With harmonic transition-state theory on RPBE//rev-vdW-DF2, we obtain for the elementary step RhCl3* → RhCl2* + Cl* on B-covered Rh(111) with 23.8 preadsorbed B atoms per nm² (supercell area of 1.01 nm²) (remark: the surface itself rearranges; the layer rearranges into a lower form than its reference; an adsorbed state may be short-lived; it may split as it lands; the layer has a lower arrangement that the search missed; the saddle has no imaginary mode on a rigid slab; counts from the reactant's rearranged layer; the saddle is mainly another motion than the bond's breaking; may be too fast, as any rise to the separated fragments isn't counted) a log10(k1/s⁻¹), forward step, T = 200 °C of 12.2, a log10(k1/s⁻¹), forward step, T = 300 °C of 12.3 and a log10(k1/s⁻¹), forward step, T = 400 °C of 12.3.